compound	system	functional	remark	mean bond length ⟨r⟩ of the stretching bonds [angstrom]	longitudinal Cartesian force constant between the bonded atoms [eV/Å²]
hydroxylated (101) face of α-cristobalite SiO<sub>2</sub> with 4.9 OH nm⁻² present as single silanols	band of the Mo-O stretch of O bonded to Mo (one mode per cell) at the reacting site after the step O-MoOCl3* + H2S → O-MoOCl2(SH)* + HCl (earlier: MoOCl4 binds at O-H and loses Cl as HCl), cell area 1.6 nm²	r2SCAN+rVV10	the product may have lower forms	1.658	54.1